{"formula": "Pca2₁ ZrO2 with 3.12% La on cation sites and 1.56% Cl on anion sites", "case": "fully relaxed (zero stress), one Zr31LaO63Cl SQS realization, single ferroelectric domain, Voigt axes 1 ∥ long lattice vector and 3 ∥ P counted from fluorite", "xc": "r2SCAN+rVV10", "remark": "not checked against measurements", "e33 piezoelectric coefficient [C/m²]": -1.64, "e31 piezoelectric coefficient [C/m²]": -1.81, "e32 piezoelectric coefficient [C/m²]": -1.90, "e15 piezoelectric coefficient [C/m²]": -0.29, "e24 piezoelectric coefficient [C/m²]": 0.67}
{"formula": "Al/W co-substituted Pca2₁ ZrO2 (Al on 6.25% of cation sites, W on 3.12% of cation sites)", "case": "fully relaxed (zero stress), one Zr29Al2WO64 SQS realization, single ferroelectric domain, Voigt axes 1 ∥ long lattice vector and 3 ∥ P counted from fluorite", "xc": "DFT (PBEsol)", "remark": "not checked against measurements", "e33 piezoelectric coefficient [C/m²]": -2.27, "e31 piezoelectric coefficient [C/m²]": -2.65, "e32 piezoelectric coefficient [C/m²]": -2.39, "e15 piezoelectric coefficient [C/m²]": -0.40, "e24 piezoelectric coefficient [C/m²]": 0.90}
{"formula": "Mg-Hf co-doped wurtzite Al0.75Sc0.25N with 8.33% Mg and 8.33% Hf on the cation sites", "case": "fully relaxed, single Al28Sc12Hf4Mg4N48 SQS, single domain", "xc": "DFT (PBEsol)", "remark": "not checked against measurements", "e33 piezoelectric coefficient [C/m²]": 2.97, "e31 piezoelectric coefficient [C/m²]": -0.79, "e15 piezoelectric coefficient [C/m²]": -0.25, "effective piezoelectric stress coefficient e31,f of a clamped film [C/m²]": -3.20}
{"formula": "silicon-doped wurtzite AlN (6.25% of the cation sites) with 2.08% compensating cation vacancies", "case": "(0001)-oriented film at +2% biaxial strain, single Al44Si3N48 special quasirandom structure, monodomain", "xc": "r2SCAN meta-GGA", "remark": "not checked against measurements", "e33 piezoelectric coefficient [C/m²]": 1.85, "e31 piezoelectric coefficient [C/m²]": -0.45, "e15 piezoelectric coefficient [C/m²]": -0.17, "effective piezoelectric stress coefficient e31,f of a clamped film [C/m²]": -1.03}
{"formula": "wurtzite GaN with Be on 2.08% of the cation sites and O on 2.08% of the anion sites", "case": "stress-free, one quasi-random Ga47BeN47O cell, single domain", "xc": "HSE06 hybrid DFT", "remark": "not checked against measurements", "e33 piezoelectric coefficient [C/m²]": 0.80, "e31 piezoelectric coefficient [C/m²]": -0.37, "e15 piezoelectric coefficient [C/m²]": -0.27, "effective piezoelectric stress coefficient e31,f of a clamped film [C/m²]": -0.56}
{"formula": "wurtzite AlN with charge-compensating vacancies on 2.08% of cation sites and 2.08% of N sites", "case": "no external stress, supercell composition Al47N47, one polar domain", "xc": "r2SCAN+rVV10", "e33 piezoelectric coefficient [C/m²]": 1.57, "e31 piezoelectric coefficient [C/m²]": -0.62, "e15 piezoelectric coefficient [C/m²]": -0.30, "effective piezoelectric stress coefficient e31,f of a clamped film [C/m²]": -1.10}
{"formula": "wurtzite-phase AlN in which 12.5% of the cations are replaced by magnesium and 12.5% by hafnium, with the substituents filling entire cation columns along the polar axis", "case": "no external stress, supercell composition Al36Mg6Hf6N48, one polar domain", "xc": "r2SCAN meta-GGA", "remark": "not checked against measurements", "e33 piezoelectric coefficient [C/m²]": 1.99, "e31 piezoelectric coefficient [C/m²]": -0.70, "e15 piezoelectric coefficient [C/m²]": -0.26, "effective piezoelectric stress coefficient e31,f of a clamped film [C/m²]": -1.48}
{"formula": "polar orthorhombic (Pca21) Hf0.5Zr0.5O2 with Cr on 6.25% of the cation sites and compensating vacancies on 1.56% of the O sites", "case": "stress-free, one quasi-random Hf15Zr15Cr2O63 cell, single domain, axis 1 the long one and 3 along the polarization as counted from fluorite", "xc": "r2SCAN meta-GGA", "remark": "not checked against measurements", "e33 piezoelectric coefficient [C/m²]": -1.49, "e31 piezoelectric coefficient [C/m²]": -1.59, "e32 piezoelectric coefficient [C/m²]": -1.40, "e15 piezoelectric coefficient [C/m²]": -0.27, "e24 piezoelectric coefficient [C/m²]": 0.59}
{"formula": "wurtzite Al0.67Sc0.33N doped with Be on 12.5% of cation sites and charge-compensated by vacancies on 4.17% of the N sites", "case": "fully relaxed, single Al26Sc16Be6N46 SQS, single domain", "xc": "r2SCAN+rVV10", "remark": "not checked against measurements", "e33 piezoelectric coefficient [C/m²]": 2.80, "e31 piezoelectric coefficient [C/m²]": -0.55, "e15 piezoelectric coefficient [C/m²]": -0.16, "effective piezoelectric stress coefficient e31,f of a clamped film [C/m²]": -2.44}
{"formula": "Zn-Hf co-doped wurtzite Al0.67Sc0.33N with 8.33% Zn and 8.33% Hf on the cation sites", "case": "fully relaxed, single Al24Sc16Hf4Zn4N48 SQS, single domain", "xc": "r2SCAN+rVV10", "remark": "not checked against measurements; functionals disagree widely", "e33 piezoelectric coefficient [C/m²]": 3.17}
{"formula": "polar Pca2₁ phase of ZrO2 with 6.25 cat.% Y and compensating vacancies on 1.56% of O sites", "case": "(111)-oriented film, ε = -1% (biaxial), one Zr30Y2O63 special quasirandom structure, monodomain, x1 along the long cell axis, x3 along P referenced to fluorite", "xc": "DFT-LDA", "remark": "not checked against measurements", "e33 piezoelectric coefficient [C/m²]": -1.85, "e31 piezoelectric coefficient [C/m²]": -0.53, "e32 piezoelectric coefficient [C/m²]": -1.69, "e15 piezoelectric coefficient [C/m²]": -0.04, "e24 piezoelectric coefficient [C/m²]": 0.80}
{"formula": "Mg-Ti co-doped wurtzite GaN with 8.33% Mg and 8.33% Ti on the cation sites", "case": "(0001)-oriented film at 0% biaxial strain, single Ga40Mg4Ti4N48 special quasirandom structure, monodomain", "xc": "DFT-LDA", "remark": "not checked against measurements", "e33 piezoelectric coefficient [C/m²]": 1.05, "e31 piezoelectric coefficient [C/m²]": -0.47, "e15 piezoelectric coefficient [C/m²]": -0.28, "effective piezoelectric stress coefficient e31,f of a clamped film [C/m²]": -0.80}
{"formula": "Ca-Ti co-doped wurtzite AlN with 16.7% Ca and 16.7% Ti on the cation sites", "case": "fully relaxed, single Al32Ca8Ti8N48 SQS, single domain", "xc": "DFT-LDA", "remark": "not checked against measurements", "e33 piezoelectric coefficient [C/m²]": 1.74, "e31 piezoelectric coefficient [C/m²]": -0.64, "e15 piezoelectric coefficient [C/m²]": -0.33, "effective piezoelectric stress coefficient e31,f of a clamped film [C/m²]": -1.55}
{"formula": "wurtzite Al0.75Sc0.25N co-doped with Ca on 4.17% of cation sites and O on 4.17% of anion sites", "case": "fully relaxed, single Al34Sc12Ca2N46O2 SQS, single domain", "xc": "DFT (PBEsol)", "remark": "not checked against measurements", "e33 piezoelectric coefficient [C/m²]": 2.37, "e31 piezoelectric coefficient [C/m²]": -0.74, "e15 piezoelectric coefficient [C/m²]": -0.30, "effective piezoelectric stress coefficient e31,f of a clamped film [C/m²]": -2.15}
{"formula": "hafnium-doped wurtzite AlN (12.5% of the cation sites) with 4.17% compensating cation vacancies", "case": "fully relaxed, single Al40Hf6N48 SQS, single domain", "xc": "HSE06 hybrid DFT", "remark": "not checked against measurements", "e33 piezoelectric coefficient [C/m²]": 2.45, "e31 piezoelectric coefficient [C/m²]": -0.58, "e15 piezoelectric coefficient [C/m²]": -0.25, "effective piezoelectric stress coefficient e31,f of a clamped film [C/m²]": -1.67}
{"formula": "Zn-Hf co-doped wurtzite AlN with 4.17% Zn and 4.17% Hf on the cation sites", "case": "fully relaxed, single Al44Zn2Hf2N48 SQS, single domain", "xc": "r2SCAN+rVV10", "remark": "not checked against measurements", "e33 piezoelectric coefficient [C/m²]": 1.63, "e31 piezoelectric coefficient [C/m²]": -0.61, "e15 piezoelectric coefficient [C/m²]": -0.31, "effective piezoelectric stress coefficient e31,f of a clamped film [C/m²]": -1.14}
{"formula": "polar orthorhombic (Pca21) Hf0.5Zr0.5O2 with Sn on 6.25% of the cation sites", "case": "(111)-oriented film, ε = 0% (biaxial), one Hf15Zr15Sn2O64 special quasirandom structure, monodomain, x1 along the long cell axis, x3 along P referenced to fluorite", "xc": "r2SCAN+rVV10", "remark": "not checked against measurements", "e33 piezoelectric coefficient [C/m²]": -1.82, "e31 piezoelectric coefficient [C/m²]": -2.18, "e32 piezoelectric coefficient [C/m²]": -1.82, "e15 piezoelectric coefficient [C/m²]": -0.34, "e24 piezoelectric coefficient [C/m²]": 0.58}
{"formula": "wz-Al0.75Sc0.25N with a cation-site Ga concentration of 8.33%", "case": "(0001)-oriented film at +2% biaxial strain, single Al32Sc12Ga4N48 special quasirandom structure, monodomain", "xc": "DFT (PBEsol)", "remark": "not checked against measurements", "e33 piezoelectric coefficient [C/m²]": 2.91, "e31 piezoelectric coefficient [C/m²]": -0.66, "e15 piezoelectric coefficient [C/m²]": -0.16, "effective piezoelectric stress coefficient e31,f of a clamped film [C/m²]": -2.62}
{"formula": "wz-GaN with a cation-site Er concentration of 16.7%", "case": "fully relaxed, single Ga40Er8N48 SQS, single domain", "xc": "r2SCAN+rVV10", "remark": "not checked against measurements", "e33 piezoelectric coefficient [C/m²]": 1.30, "e31 piezoelectric coefficient [C/m²]": -0.55, "e15 piezoelectric coefficient [C/m²]": -0.33, "effective piezoelectric stress coefficient e31,f of a clamped film [C/m²]": -1.07}
{"formula": "polar orthorhombic (Pca21) Hf0.5Zr0.5O2 with Ce on 6.25% of the cation sites", "case": "(001)-oriented film, ε = -1% (biaxial), one Hf15Zr15Ce2O64 special quasirandom structure, monodomain, x1 along the long cell axis, x3 along P referenced to fluorite", "xc": "DFT-LDA", "remark": "not checked against measurements", "e33 piezoelectric coefficient [C/m²]": -1.43, "e31 piezoelectric coefficient [C/m²]": -0.85, "e32 piezoelectric coefficient [C/m²]": -1.54, "e15 piezoelectric coefficient [C/m²]": -0.02, "e24 piezoelectric coefficient [C/m²]": 0.82}
{"formula": "Ca-Si co-doped wurtzite Al0.67Sc0.33N with 4.17% Ca and 4.17% Si on the cation sites", "case": "fully relaxed, single Al28Sc16Si2Ca2N48 SQS, single domain", "xc": "HSE06 hybrid DFT", "remark": "not checked against measurements", "e33 piezoelectric coefficient [C/m²]": 2.36, "e31 piezoelectric coefficient [C/m²]": -0.65, "e15 piezoelectric coefficient [C/m²]": -0.28, "effective piezoelectric stress coefficient e31,f of a clamped film [C/m²]": -2.14}
{"formula": "In-La co-doped wurtzite AlN with 8.33% In and 8.33% La on the cation sites", "case": "fully relaxed, single Al40In4La4N48 SQS, single domain", "xc": "DFT-LDA", "remark": "not checked against measurements", "e33 piezoelectric coefficient [C/m²]": 1.60, "e31 piezoelectric coefficient [C/m²]": -0.64, "e15 piezoelectric coefficient [C/m²]": -0.52, "effective piezoelectric stress coefficient e31,f of a clamped film [C/m²]": -1.20}
{"formula": "polar Pca2₁ phase of HfO2 with 6.25 cat.% Sc and compensating vacancies on 1.56% of O sites", "case": "(001)-oriented film, ε = 0% (biaxial), one Hf30Sc2O63 special quasirandom structure, monodomain, x1 along the long cell axis, x3 along P referenced to fluorite", "xc": "r2SCAN meta-GGA", "remark": "not checked against measurements", "e33 piezoelectric coefficient [C/m²]": -1.13, "e31 piezoelectric coefficient [C/m²]": -1.61, "e32 piezoelectric coefficient [C/m²]": -1.34, "e15 piezoelectric coefficient [C/m²]": -0.26, "e24 piezoelectric coefficient [C/m²]": 0.60}
{"formula": "Hf0.5Zr0.5O2 in the polar orthorhombic Pca2_1 structure with Y replacing 12.5% and Ti replacing 6.25% of the cations, charge-balanced by vacancies on 3.12% of the O sites", "case": "fully relaxed (zero stress), one Hf13Zr13Y4Ti2O62 SQS realization, single ferroelectric domain, Voigt axes 1 ∥ long lattice vector and 3 ∥ P counted from fluorite", "xc": "r2SCAN meta-GGA", "remark": "not checked against measurements", "e33 piezoelectric coefficient [C/m²]": -0.58, "e31 piezoelectric coefficient [C/m²]": -0.76, "e32 piezoelectric coefficient [C/m²]": -0.65, "e15 piezoelectric coefficient [C/m²]": -0.02, "e24 piezoelectric coefficient [C/m²]": 0.75}